DFT results

RPBE run on CdPd [P4/mmm, #123] (remark: not checked against measurements) finished: ballistic conductance per area (across the (001) plane) = 0.776 ×10¹⁵ S/m², ballistic conductance per area (across the (100) plane) = 0.585 ×10¹⁵ S/m², ballistic conductance per area (across the (110) plane) = 0.497 ×10¹⁵ S/m², ballistic conductance per area (across the (101) plane) = 0.610 ×10¹⁵ S/m², ballistic conductance per area (across the (111) plane) = 0.588 ×10¹⁵ S/m², ballistic conductance per area (mean over all planes) = 0.609 ×10¹⁵ S/m²
r2SCAN with spin–orbit coupling run on molybdenum borocarbide [Cmcm, #63], r2SCAN structure, axes c < a < b (remark: the lattice has imaginary phonons at 295 K in one or more functionals) finished: ballistic conductance per area (across the (111) plane) = 0.753 ×10¹⁵ S/m²